Calculated properties

Calculations on SrPdSi2 in Cmcm with r2SCAN meta-GGA yield a ρλ product along the least favorable axis of 27.4 ×10⁻¹⁶ Ω m².
With r²SCAN+U+rVV10, we obtain for KTl2MoCl6 in R-3m an E_hull of 24 meV/atom, a ρ of 3.91 g/cm3 and a formation energy with SOC of -1.402 eV per atom.